First-principles data

| crystal | space group | system | functional | remark | result |
|---|---|---|---|---|---|
| hexagonal La2O3 | P-3m1 | Si on La's site, charge +1, nearly C3v symmetry, local vibrational mode: the highest of 3, 2-fold degenerate | DFT (r2SCAN) | its lab check passed, but had no case like this | harmonic frequency ω 863 cm-1; harmonic mode frequency computed with fewer finite displacements for comparison across exchange-correlation functionals 866 cm-1; harmonic LVM frequency ω with ³⁰Si instead of ²⁸Si as the defect Si atom 849 cm-1 |
| InP | F-43m | ordered alloy with Al on 1 of 8 In sites, neutral In7AlP8 cell of symmetry F-43m | DFT (r2SCAN) | - | mean lattice parameter ⟨a⟩ (host-cell basis) 5.850 Å |
| polar orthorhombic ZrO2 (space group 29) with a cation-site Sn fraction of 6.25% | - | (111) film at +2% biaxial strain, one quasi-random Zr30Sn2O64 cell, uniform polarization reversal with oxygen crossing the cation planes, through Pbcm | DFT-PBEsol | the same calculation in r2SCAN+rVV10 missed its lab check; real films switch at far lower fields | Ec (intrinsic, max. path slope, forward) 14.4 MV/cm; backward intrinsic coercive field (maximum-slope estimate from the switching path) 14.9 MV/cm |
| carbon | No. 227 | O substitutional neighboring a Ge substitutional (OC–GeC), charge +1, spin 1/2, about Cs symmetry, nucleus: Ge with 1 O at 1.77 Å and 3 C at 1.77 to 1.78 Å, part of the defect, 2.73 Å from the atom with the most spin | hybrid DFT (HSE06) | the isotropic part lacks core polarization | ⁷³Ge Fermi contact hyperfine interaction 1.16 MHz; b(⁷³Ge) (hyperfine tensor with A∥ = a + 2b) -0.29 MHz |
| fluorinated wurtzite ZnO(10-10), with 11.9 F per nm² | - | C atom (in C5HF6O2; bonded to 3 F and C; one of 2 alike) of reacted hexafluoroacetylacetone (enol) (split into C5HF6O2 (on Zn) and H (on O)), coverage 0.75 per nm² | r2SCAN ΔSCF on r2SCAN+rVV10 geometries | its lab check passed, but had no case like this; the surface is metastable, as it has a lower form; other products may be lower | C 1s binding energy (referenced to the vacuum level of the adsorbate-free surface, calibrated to one measured line) 298.34 eV |
| reaction ScCp2* → Sc(cyclo[CCHCHCHCH])(Cp)* + H* on Sc/Si-terminated ScSi(010) (axes c < a < b) | - | - | harmonic transition-state theory on rev-vdW-DF2 | this method missed its lab check on barriers | log10(kf/s⁻¹) at 200 °C 7.0; log10(kf/s⁻¹) at 300 °C 8.1; log10(kf/s⁻¹) at 400 °C 8.8; log10 of the reverse rate constant in s⁻¹ at 300 °C, per site at unit coverages 4.5 |
| monoclinic ZrO2 | P21/c | Mo on Zr's site, charge +1, spin 1/2, about C1 symmetry, nucleus: O with 1 Mo at 2.09 Å and 3 Zr at 2.19 to 2.34 Å, 2.09 Å from the atom with the most spin | r2SCAN on HSE06 geometries | in a test radical the isotropic part was over 25% off the all-electron value | Fermi contact hyperfine coupling a_iso of ¹⁷O -3.52 MHz; electron–nuclear dipolar coupling constant T for ¹⁷O (A∥ = A_iso + 2T) -5.69 MHz |
| disilicon dinitride oxide | No. 36 | vanadium on the Si site, net spin 2 μB at charge -1 and 3 μB at charge -2 | hybrid DFT (HSE06) | such barriers missed their lab check, and real ones can be far lower | classical thermal barrier for electron capture from the 1D configuration-coordinate model, starting charge state -1 0.12 eV; ΔEb for e⁻ capture (Marcus), initial charge state -1 0.12 eV |
| As-doped ZnO (P63mc, 2.78% of Zn sites substituted, 1.2×10²¹ cm⁻³) | - | periodic array of neutral dopants, at the undoped r2SCAN lattice, site symmetry m, no spin-orbit coupling | DFT (r2SCAN) | not checked against measurements; another form is close in energy, and other methods may prefer it | Fermi level position above the CBM (pristine host, same electron density, compensating jellium) 1.222 eV |
| nickel monoaluminide | No. 221 | Nb randomly substituted for Al, 6.1 per 100 lattice sites, or 12% of the Al sites, begun with parallel moments | DFT-PBEsol | - | smallest nearest-neighbour separation between niobium atoms 2.63 Å; smallest separation between any niobium atom and its nearest aluminum neighbour 2.80 Å; smallest separation between any niobium atom and its nearest nickel neighbour 2.46 Å; smallest nearest-neighbour separation between aluminum atoms 2.79 Å; smallest separation between any aluminum atom and its nearest nickel neighbour 2.35 Å; smallest nearest-neighbour separation between nickel atoms 2.62 Å |
| reaction Ru(CH2CHCH2)2(cod)* → Ru(CH2CHCH2)(cod)* + CH2CHCH2* on Ru(0001) precovered with 1.9 CH2CHCH2 per nm² | - | 1.59 nm² cell, cod: 1,5-cyclooctadiene | RPBE//rev-vdW-DF2 | the path may rise further; a lower path may have been missed; any barrier to entering the layer is left out; only an estimate, as no saddle converged | ETS relative to the gas-phase reactant 1.46 eV |
| a bilayer of BiTeI (Te-Bi-I from the bottom) in AbC BaC stacking | - | sites lettered from the bottom, anions in capitals | optB86b-vdW | not checked against measurements; sensitive to the choice of valence shells | energy difference relative to the AbC AcB stacking configuration -3.31 meV per unit cell; interlayer gap Δz between the interfacial atomic planes 3.189 Å |
| HfCp(NMe2)3 adsorbed on fluorinated rutile SnO2(110), with 4.7 terminal F and 4.7 bridging F per nm² | - | coverage 0.78 per nm², intact | r2SCAN+rVV10 | the gap nearly closes, so it's sensitive to the cell and method; at best metastable, as a reacted form is lower in r2SCAN+rVV10 | change in nonlocal dispersion energy on adsorption -0.60 eV |
| amorphous InGaO_x (In/Ga = 1/5) | - | Ga atom (bonded to 4 O; 3.30 Å from the defect) at an O vacancy (charge +2; the missing O was bonded to 1 In and 2 Ga; nearest metals Ga at 2.1 Å, Ga at 2.3 Å, In at 2.4 Å, Ga at 3.1 Å and Ga at 3.2 Å) | HSE06 on r2SCAN geometries | such values missed their lab check; a learned potential made the glass; includes a lasting rearrangement of the glass; the sign means little, as η is near 1 | nuclear quadrupole coupling constant C_Q of ⁷¹Ga -19.6 MHz |
| hafnium zirconate | No. 7 | S on the O site (SO), on the O site with 2 Hf + 1 Zr neighbours at a mean 2.11 Å, net spin 0 μB at charge +4 and 1 μB at charge +3, in a metastable form at charge +4 | HISS | it has rearranged away from the named sites; one charge is never the lowest (negative U) | mass-weighted lattice relaxation ΔQ between the +4 and +3 charge states 3.72 amu^½ Å; maximum atomic displacement between charge states +4 and +3 0.26 Å |
| short-circuited metal-ferroelectric-metal capacitor with (001)-oriented Pca21 ZrO2 and NiAl(110) electrodes | - | 8 cation planes thick, CsCl-type NiAl strained to fit the film, abrupt single-domain model, polarization counted from cubic fluorite | PBEsol on r2SCAN+rVV10 geometries | the same calculation in HSE06 missed its lab check; the electrode is strained by up to 7.8%; an electrode reconstructed | electron barrier height for polarization directed toward the interface 0.99 eV |
| loss of one H atom from adsorbed (CH3)3CNH2 to the Rh(111) surface, leaving CH3C(CH2)(CH3)NH2* and H*, at a fluorine precoverage of 9.9 atoms per nm² | - | 1.01 nm² cell | rev-vdW-DF2 | - | dTS(C-H), breaking bond 1.64 Å; abs(ν_imag) at the TS, rigid slab 831 cm-1; net atomic Bader charges summed over the adsorbate in the transition state 0.54 e; ZPE correction to Ea,fwd -0.18 eV |
| the aqueous cleavage of the In-N bond of In(OH)F(H2O)-NHIn(OH)2(H2O) (a cluster model of InN) by acid hydrolysis with H3O⁺ | - | 3 further explicit waters, etchant at 1 mol/L, hydrolysis | PBE0-D3(BJ)/SMD//B3LYP-D4 | this method missed its lab check; the metal has fewer neighbors than in many solids, so may react far more easily than its film; the metal may hold too few waters; ωB97M-V's barriers on metals are below measured ones; forms with a further bridge, which can be much lower, were left out | log10(k_Eyring/s⁻¹) per bond at 25 °C with 1 mol/L etchant 0.2 |
| hafnium metal | No. 194 | C at a vacancy trap site, C next to 6 Hf | DFT (r2SCAN) | - | q_Bader(C) -2.22 e; carbon atomic volume V from Bader partitioning 13.0 Å^3 |
| polar orthorhombic (Pca21) Hf0.5Zr0.5O2 with Ba on 3.12% of the cation sites and compensating vacancies on 1.56% of the O sites | - | clamped to the polar phase's (111) plane at +1% biaxial strain, in its own lowest orientation, one quasi-random Zr16Hf15BaO63 cell | r2SCAN+rVV10 | - | mean Ba charge state from Bader partitioning, positive for electron loss 1.53 e; mean Hf charge state from Bader partitioning, positive for electron loss 2.73 e; mean Zr charge state from Bader partitioning, positive for electron loss 2.68 e; mean O charge state from Bader partitioning, positive for electron loss -1.36 e |
| β-Si3N4(0001) with 6.0 NH2 and 6.0 NH per nm² | - | band of the rock of NH2 bonded to Si (2 modes per cell) at the reacting site before the step N-HfCl(NH2)2* + NH3 → N-Hf(NH2)3* + HCl (earlier: HfCl4 binds at N-H and loses Cl as HCl, then NH3 replaces the grafted group's Cl with NH2, releasing HCl (twice)), 1.5 nm² cell | r2SCAN+rVV10 | such values missed their lab check in r2SCAN+rVV10 | ν̃_harm of the band's lowest-wavenumber component 899 cm-1; ω_harm (highest mode of the band) 923 cm-1 |
| V_O + H near the interface of o-Hf0.5Zr0.5O2(100) on amorphous Al2O3 | - | 0.7 Å into the amorphous Al2O3 from interface 1 | HISS | one site in one model; a lower structure may be missing; the passivant doesn't stay bonded at the defect; its depth differs with its charge; not checked against measurements | binding energy (positive if bound) relative to a free H atom (Fermi level at the VBM of orthorhombic Hf0.5Zr0.5O2) 5.57 eV; binding energy (positive if bound) relative to a free H atom (Fermi level at mid-gap of orthorhombic Hf0.5Zr0.5O2) 2.35 eV |
| bare rutile GeO2(110) | - | etch step *GeCl2 + HCl(g) → *GeCl2-Cl + H (on 1 O) (HCl splitting its H-Cl bond; once the site has reacted with 2 HCl), 1.07 nm² cell | rev-vdW-DF2//r2SCAN+rVV10 | not checked against measurements; sensitive to the slab's thickness | binding energy of the reactant to the surface (negative if bound) -0.47 eV |
| antipolar o-Hf0.25Zr0.75O2 (Pbca) with 6.25% Y cation substitution compensated by 1.56% vacancies on the O sublattice | - | stress-free, one quasi-random Zr23Hf7Y2O63 cell | DFT-PBEsol | - | shortest pseudocubic lattice parameter 5.031 Å; intermediate pseudo-cubic cell parameter 5.093 Å; longest pseudocubic lattice constant 5.252 Å |
| Cu occupying Si sites at the coincidence-lattice interface of tetragonal MoSi2(110) against Ta-terminated TaN(0001) (WC structure) | - | substituting for Si 1.0 Å from the interface plane, one solute atom per 0.71 nm², matched at 4:9 surface cells, rotated by 0.1°, TaN strained by 2.8% and 2.5% | DFT (r2SCAN) | not checked against measurements; an idealized interface, with no sites tried inside the TaN | impurity segregation energy with respect to a substitutional lattice site in bulk MoSi2 (negative if bound) -1.07 eV |
| amorphous GaZnO_x (Ga/Zn = 1/2) | - | O atom (bonded to 1 Ga and 2 Zn at 1.81 to 1.93 Å), defect-free, quenched sample 6 | DFT (r2SCAN) | such values missed their lab check; a learned potential made the glass; the sign means little, as η is near 1 | ¹⁷O QCC (C_Q) 4.21 MHz; η (EFG) 0.90 |
| β-Ga2O3 | C2/m | Bi on Ga's site, octahedral Ga site, neutral | DFT-PBEsol | - | smallest eigenvalue of the on-site force-constant matrix of Bi 13.7 eV/Å²; intermediate principal on-site spring constant k_mid of bismuth 18.3 eV/Å²; largest eigenvalue of the on-site force-constant matrix of Bi 21.0 eV/Å² |
| an N dangling bond (backed by three Ga) near the interface of HfO2 on GaN(0001) | - | 1.1 Å into the GaN from interface 2, the N face, (000-1), of GaN against HfO2, total charge 0, reaction: N• + H2 → N-H + H | LC-ωPBE | one path at one site in one model; may include a change elsewhere in the stack; not checked against measurements | asymptotic reaction energy (separated reactants to separated products) -0.16 eV |
| monoclinic HfO2 | P21/c | La on Hf's site next to Lu on Hf's site, charge -1, spin 1/2, about C1 symmetry, nucleus: Hf with 7 O at 2.03 to 2.30 Å, 3.97 Å from the atom with the most spin | r2SCAN on HSE06 geometries | this charge is never the stable one; the isotropic part lacks core polarization | ¹⁷⁷Hf isotropic hyperfine parameter a_iso 4.24 MHz; dipolar ¹⁷⁷Hf hyperfine coupling constant T (A∥ = a_iso + 2T) 3.12 MHz |
| F-passivated 2×1 Si(100) surface with each dimer atom capped by a single F | - | one impact of a neutral 50 eV Ar atom, incident at 55° from the normal, on a line that passes 1.84 Å from F 1.5 Å above the top and 1.23 Å from F 1.5 Å above the top, slab at 0 K, depths below the host's highest atom, negative above it | r2SCAN molecular dynamics | one trajectory, not a mean | projectile kinetic energy at 421.3 fs 0.74 eV |
| O-vacancy defect near the interface of an amorphous Hf0.5Zr0.5O2 film on amorphous SiO2 | - | 5.4 Å into the amorphous SiO2 from interface 1, total charge 0, reaction: Si-Si + H2 → Si-H + H-Si | DFT (r2SCAN) | one path at one site in one model; the products have a lower arrangement; not checked against measurements | energy change from the isolated neutral site and gaseous H2 to the final state 1.51 eV |
| P diffusion along the Ir Σ5(001) twist GB (fcc) | - | - | DFT (r2SCAN) | this method missed its lab check | P_Ir–V_Ir pair migration barrier along [310] 1.57 eV; P_Ir–V_Ir pair migration barrier along [-130] 1.41 eV; P interstitial(cy) migration barrier along [310] 1.67 eV; P interstitial(cy) migration barrier along [-130] 1.66 eV |